Calculated properties

r2SCAN predicts that NiCoFe<sub>4</sub> (space group C2/m) has a mean atomic volume of 11.6 A^3/atom.
r2SCAN shifted to the HSE06 gap gives ReMgAcO<sub>6</sub> (space group P312) a refractive index perpendicular to the c axis at 589 nm of 2.26 and a refractive index for 589 nm light polarised parallel to the c-axis of 2.31.